* GeO2 on Ge(111), Ge atom (bonded to 1 O at 1.80 Å and 3 Ge at 2.44 to 2.49 Å; 1.0 Å into the Ge from the interface) in a stack: r²SCAN ΔSCF on HSE06 geometries (remark: atoms' shifts narrowly missed their lab check; one small model of the interface) core-level Ge 2p binding-energy shift (relative to the mean line inside the Ge) 0.53 eV